First-principles data

monoclinic HfO2 in P21/c, F on O's site next to Si on Hf's site, in its lowest form at each charge by HSE06 (remark: the supercell may bias an open shell's anisotropy; its two charges lie on unlike sites or axes; a charge isn't stable at this strain; not checked against measurements) => transition level above the valence band top at a hydrostatic volume change of +1.5% (0/-1) 4.611 eV, transition level above the valence band top at -2% biaxial strain in the (001) plane (0/-1) 4.957 eV, transition level above the valence band top at +2% biaxial strain in the (001) plane (0/-1) 4.450 eV, transition level above the valence band top at +1% strain under uniaxial stress along [100] (0/-1) 4.634 eV
anatase TiO2, Al–vacancy complex (Al_Ti–V_O), ground-state configuration in each charge state by HSE06 (remark: an unsure charge correction; the supercell may bias an open shell's anisotropy; not checked against measurements) => transition level above the valence band top at a hydrostatic volume change of +1.5% (+2/+1) 0.661 eV, transition level above the valence band top at +2% biaxial strain in the (001) plane (+2/+1) 0.643 eV, transition level above the valence band top at +1% strain under uniaxial stress along [100] in the most favourable orientation (+2/+1) 0.612 eV
zinc-blende ZnS in F-43m, Ge on Zn's site, in its lowest form at each charge by HSE06 (remark: a charge isn't stable at this strain; not checked against measurements) => transition level above the valence band top at a hydrostatic volume change of +1.5% (+1/0) 1.617 eV, transition level above the valence band top at +2% biaxial strain in the (001) plane (+1/0) 1.514 eV, transition level above the valence band top at -1% strain under uniaxial stress along [110] (+1/0) 1.608 eV, transition level above the valence band top at +1% strain under uniaxial stress along [110] (+1/0) 1.608 eV
InGaZnO4 in P2/m, W on In's site next to a vacancy of In, with its cations ordered, in its lowest form at each charge by HSE06 (remark: the supercell may bias an open shell's anisotropy; a charge isn't stable at this strain; not checked against measurements) => transition level above the valence band top at a hydrostatic volume change of +1.5% (0/-1) 3.010 eV, transition level above the valence band top at +2% biaxial strain in the (001) plane (0/-1) 2.785 eV
ZnO, Fe-on-Zn substitution (Fe_Zn), ground-state configuration in each charge state by HSE06 (remark: a charge isn't stable at this strain; not checked against measurements) => transition level above the valence band top at a hydrostatic volume change of +1.5% (+1/0) 2.503 eV, transition level above the valence band top at +2% biaxial strain in the (001) plane (+1/0) 2.527 eV
Si, vacancy (V_Si), ground-state configuration in each charge state by HSE06 (remark: the spin is unsure) => transition level above the valence band top at a hydrostatic volume change of +1.5% (+1/0) 0.243 eV
CuAu-type InGaAs2, Si–vacancy complex (Si_In–V_Ga), ordered alloy, ground-state structure in each charge state by HSE06 (remark: not checked against measurements) => transition level above the valence band top at a hydrostatic volume change of +1.5% (0/-1) 0.156 eV, transition level above the valence band top at +2% biaxial strain in the (001) plane (0/-1) 0.214 eV, transition level above the valence band top at -1% strain under uniaxial stress along [100] of the tetragonal cell in the most favourable orientation (0/-1) 0.056 eV, transition level above the valence band top at +1% strain under uniaxial stress along [100] of the tetragonal cell in the most favourable orientation (0/-1) 0.120 eV